{"formula": "Al3Sc (scandium trialuminide)", "sg": "Pm-3m, #221", "case": "scandium monovacancy paired with an interstitial boron atom", "xc": "DFT (r2SCAN)", "remark": "not checked against measurements", "formation energy relative to that of B's most stable site (extreme Al-rich limit, where a native defect costs no energy) [eV]": 0.05, "formation energy relative to that of B's most stable site (extreme Sc-rich limit, where a native defect costs no energy) [eV]": 2.65, "formation energy relative to that of B's most stable site (chemical potentials midway between their two extremes) [eV]": 1.35}